Simulation summary

[r²SCAN+rVV10] NbCo2As3 [#31] (remark: the magnetic order is undecided): largest atomic moment = 0.41 μB, magnetisation = 0.07 T, size of the spin polarisation at Fermi level = 30 %, lead of parallel spins over the best other order = 0.0 meV per magnetic atom